Computed values

The (100) surface of HPbOBr (Pnma) (10.9 Å film) was studied in HSE06, where its calculated bandgap energy equals 3.8 eV.